Computed values

Calculations on t-zirconium dioxide (100) (10.8-Å-thick slab) with r²SCAN yield a valence band maximum below the vacuum level of 6.1 eV.